{"compound": "Ca2PtN2", "space_group": "I4/mmm, No. 139", "system": "temperature: 300 K", "method": "r2SCAN", "phononic part of the thermal conductivity [W/m·K]": 9.7, "lattice contribution to thermal conductivity in the isotopically pure limit [W/m·K]": 9.8, "lattice thermal conductivity including grain-boundary scattering (100 nm grains) [W/m·K]": 5.5, "thermal diffusivity due to phonons [mm²/s]": 4.5, "isochoric heat capacity per unit volume [MJ/(m³ K)]": 2.17, "heat-capacity-weighted anharmonic linewidth (% of frequency)": 1.2}
{"compound": "manganese(II) phosphate", "space_group": "P21/c, No. 14", "system": "temperature: 300 K", "method": "r2SCAN+U", "phononic part of the thermal conductivity [W/m·K]": 1.7, "lattice contribution to thermal conductivity in the isotopically pure limit [W/m·K]": 1.7, "lattice thermal conductivity including grain-boundary scattering (100 nm grains) [W/m·K]": 1.6, "thermal diffusivity due to phonons [mm²/s]": 0.72, "isochoric heat capacity per unit volume [MJ/(m³ K)]": 2.36, "heat-capacity-weighted anharmonic linewidth (% of frequency)": 4.0}
{"compound": "vanadium nitride", "space_group": "I41md, No. 109", "system": "temperature: 300 K", "expt.": "VN (Fm-3m): thermal conductivity = 11.3 W/(m K) (293 K, zero porosity)", "method": "r2SCAN", "phononic part of the thermal conductivity [W/m·K]": 130, "lattice contribution to thermal conductivity in the isotopically pure limit [W/m·K]": 130, "lattice thermal conductivity including grain-boundary scattering (100 nm grains) [W/m·K]": 61, "thermal diffusivity due to phonons [mm²/s]": 40, "isochoric heat capacity per unit volume [MJ/(m³ K)]": 3.22, "heat-capacity-weighted anharmonic linewidth (% of frequency)": 0.17}
{"compound": "PrRhO3", "space_group": "Pnma", "system": "at 300 K", "method": "r2SCAN", "phononic part of the thermal conductivity [W/m·K]": 7.3, "lattice contribution to thermal conductivity in the isotopically pure limit [W/m·K]": 7.3, "lattice thermal conductivity including grain-boundary scattering (100 nm grains) [W/m·K]": 5.0, "thermal diffusivity due to phonons [mm²/s]": 2.7, "isochoric heat capacity per unit volume [MJ/(m³ K)]": 2.66, "heat-capacity-weighted anharmonic linewidth (% of frequency)": 1.8}
{"compound": "chopinite magnesium phosphate", "system": "temperature: 600 K", "method": "r2SCAN", "phonon thermal conductivity along the a axis [W/m·K]": 3.3, "κL,b [W/m·K]": 4.8, "c-axis lattice thermal conductivity [W/m·K]": 3.6}
{"compound": "RuOF3", "space_group": "P212121, No. 19", "system": "temperature: 600 K", "method": "r2SCAN", "phonon thermal conductivity along the a axis [W/m·K]": 1.5, "κL,b [W/m·K]": 2.9, "c-axis lattice thermal conductivity [W/m·K]": 1.8}
{"compound": "BiIn2S4", "space_group": "P4/nnc, No. 126", "system": "temperature: 300 K", "method": "r2SCAN+rVV10", "phononic part of the thermal conductivity [W/m·K]": 2.2, "lattice contribution to thermal conductivity in the isotopically pure limit [W/m·K]": 2.2, "lattice thermal conductivity including grain-boundary scattering (100 nm grains) [W/m·K]": 1.6, "thermal diffusivity due to phonons [mm²/s]": 1.5, "isochoric heat capacity per unit volume [MJ/(m³ K)]": 1.42, "heat-capacity-weighted anharmonic linewidth (% of frequency)": 3.2}
{"compound": "CeHf7O16", "space_group": "P-1", "system": "at 600 K", "method": "r2SCAN", "phonon thermal conductivity along the a axis [W/m·K]": 3.1, "κL,b [W/m·K]": 3.0, "c-axis lattice thermal conductivity [W/m·K]": 2.7}
{"compound": "Ba3Fe2RhO9", "space_group": "P63mc, No. 186", "system": "temperature: 600 K", "method": "r2SCAN+U", "phononic part of the thermal conductivity [W/m·K]": 1.7, "lattice contribution to thermal conductivity in the isotopically pure limit [W/m·K]": 1.7, "lattice thermal conductivity including grain-boundary scattering (100 nm grains) [W/m·K]": 1.5, "thermal diffusivity due to phonons [mm²/s]": 0.59, "isochoric heat capacity per unit volume [MJ/(m³ K)]": 2.93, "heat-capacity-weighted anharmonic linewidth (% of frequency)": 5.6}
{"compound": "Mg3Ta6O11", "space_group": "P-3m1, No. 164", "system": "temperature: 300 K", "method": "r2SCAN", "phonon thermal conductivity along the a axis [W/m·K]": 19, "κL,b [W/m·K]": 19, "c-axis lattice thermal conductivity [W/m·K]": 15}
{"compound": "SrIr2P2", "space_group": "P3221, No. 154", "system": "temperature: 600 K", "method": "r2SCAN", "phonon thermal conductivity along the a axis [W/m·K]": 2.6, "κL,b [W/m·K]": 2.6, "c-axis lattice thermal conductivity [W/m·K]": 4.5}
{"compound": "Sr2Bi2O2Se3", "space_group": "C2/m", "system": "at 300 K", "method": "r2SCAN", "phonon thermal conductivity along the a axis [W/m·K]": 0.92, "κL,b [W/m·K]": 2.4, "c-axis lattice thermal conductivity [W/m·K]": 0.87}